When a neutral zirconium-site vacancy (13-fold site) in Zr3S (space group P1) (cell size N_atoms = 32) is calculated with r²SCAN, the average outward movement of the atoms coordinating the defect site is -0.022 Å and the maximum change in position of a host atom is 0.266 Å.

We ran r²SCAN on a neutral gallium-site vacancy in Mg2GaBiO6 (space group R3) (cell size N_atoms = 40) and found that its average outward movement of the atoms coordinating the defect site is 0.188 Å and its maximum change in position of a host atom is 0.300 Å.

We ran r²SCAN on a neutral F vacancy in Rb2CaNiF6 (space group Fm-3m) (30-atom cell) and found that its average outward movement of the atoms coordinating the defect site is -0.091 Å and its maximum change in position of a host atom is 0.156 Å.

We ran HSE06 on a neutral rubidium-site vacancy in rubidium rhodizonate (space group C2/m) (cell size N_atoms = 28) and found that its average outward movement of the atoms coordinating the defect site is 0.137 Å and its maximum change in position of a host atom is 0.582 Å.

We ran r²SCAN on a neutral Co-on-Au antisite in V2Co2Au (space group P4/mbm) (30-atom cell) (remark: doubtful) and found that its average outward movement of the atoms coordinating the defect site is -0.056 Å and its maximum change in position of a host atom is 0.096 Å.

When a neutral platinum-site vacancy in YPt2Al (space group R-3m) (cell size N_atoms = 32) is calculated with r²SCAN, the average outward movement of the atoms coordinating the defect site is -0.006 Å and the maximum change in position of a host atom is 0.143 Å.

We ran r²SCAN on a neutral strontium-site vacancy in ordered Sr0.5Ca0.5Ag (space group Pmma) (cell size N_atoms = 32) and found that its average outward movement of the atoms coordinating the defect site is -0.006 Å and its maximum change in position of a host atom is 0.092 Å.

We ran PBEsol on a neutral germanium-on-manganese antisite defect (site 3 of 3) in La2Mn3ZnGe4 (space group P-4m2) (cell size N_atoms = 30) and found that its average outward movement of the atoms coordinating the defect site is 0.115 Å and its maximum change in position of a host atom is 0.124 Å.

When a neutral W vacancy in ScInW2O8 (space group P-3m1) (36-atom cell) is calculated with HSE06, the average outward movement of the atoms coordinating the defect site is 0.083 Å and the maximum change in position of a host atom is 2.906 Å.

We ran r²SCAN on a neutral scandium-on-nickel antisite defect in ScNiAlO4 (space group Imma) (cell size N_atoms = 28) (remark: not the ground state) and found that its average outward movement of the atoms coordinating the defect site is -0.005 Å and its maximum change in position of a host atom is 0.131 Å.

When a neutral zinc-site vacancy (site 4 of 5) in MgZn5S3Te3 (space group P3m1) (cell size N_atoms = 36) is calculated with r²SCAN, the average outward movement of the atoms coordinating the defect site is -0.181 Å and the maximum change in position of a host atom is 0.228 Å.

We ran r²SCAN on a neutral gallium-site vacancy in LaGaSe2 (space group C2) (cell size N_atoms = 32) and found that its average outward movement of the atoms coordinating the defect site is 0.028 Å and its maximum change in position of a host atom is 0.177 Å.

We ran r²SCAN on a neutral Cr vacancy in V2CrCo (space group P4/mmm) (32-atom cell) (remark: doubtful) and found that its average outward movement of the atoms coordinating the defect site is -0.074 Å and its maximum change in position of a host atom is 0.074 Å.

We ran r²SCAN on a neutral Zn-on-Ca antisite in SrCaZn2As3 (space group P-1) (28-atom cell) and found that its average outward movement of the atoms coordinating the defect site is -0.056 Å and its maximum change in position of a host atom is 0.194 Å.

We ran r²SCAN on a neutral silicon-on-cobalt antisite defect in Co4NiSi5 (space group P4/m) (cell size N_atoms = 30) (remark: doubtful: the result may have an error that comes from the set-up or the analysis) and found that its average outward movement of the atoms coordinating the defect site is 0.026 Å.

When a neutral chlorine-site vacancy (4-fold site) in Tl3CoCl5 (space group I4/mcm) (cell size N_atoms = 36) is calculated with r²SCAN, the average outward movement of the atoms coordinating the defect site is 0.180 Å and the maximum change in position of a host atom is 0.348 Å.

We ran r²SCAN on a neutral iridium-site vacancy in W2Ru3Ir3 (space group P-6m2) (cell size N_atoms = 24) and found that its average outward movement of the atoms coordinating the defect site is -0.023 Å and its maximum change in position of a host atom is 0.042 Å.

When a neutral indium-site vacancy in In2Au4SbBi (space group I4/mmm) (cell size N_atoms = 32) is calculated with r²SCAN, the average outward movement of the atoms coordinating the defect site is -0.616 Å and the maximum change in position of a host atom is 1.456 Å.

When a neutral gallium-on-indium antisite defect (site 4 of 4) in In4GaAl3N8 (space group Pm) (cell size N_atoms = 32) is calculated with r²SCAN, the average outward movement of the atoms coordinating the defect site is -0.154 Å and the maximum change in position of a host atom is 0.167 Å.

We ran r²SCAN on a neutral gold-site vacancy in Ba2Au (space group I4/mmm) (cell size N_atoms = 27) and found that its average outward movement of the atoms coordinating the defect site is 0.043 Å and its maximum change in position of a host atom is 0.043 Å.

We ran r²SCAN on a neutral cobalt-site vacancy in CoCuO3 (space group R-3) (cell size N_atoms = 40) and found that its average outward movement of the atoms coordinating the defect site is 0.150 Å and its maximum change in position of a host atom is 0.216 Å.

When a neutral Zn vacancy (site 2 of 2) in MgZn2S3 (space group P63mc) (36-atom cell) is calculated with r²SCAN, the average outward movement of the atoms coordinating the defect site is 0.055 Å and the maximum change in position of a host atom is 0.086 Å.

When a neutral germanium-site vacancy in ordered Ge0.75Si0.25 (space group R-3) (cell size N_atoms = 64) is calculated with r²SCAN, the average outward movement of the atoms coordinating the defect site is -0.406 Å and the maximum change in position of a host atom is 1.194 Å.

When a neutral nickel-on-silicon antisite defect in E-phase TiNiSi (cell size N_atoms = 24) is calculated with r²SCAN, the average outward movement of the atoms coordinating the defect site is -0.023 Å and the maximum change in position of a host atom is 0.131 Å.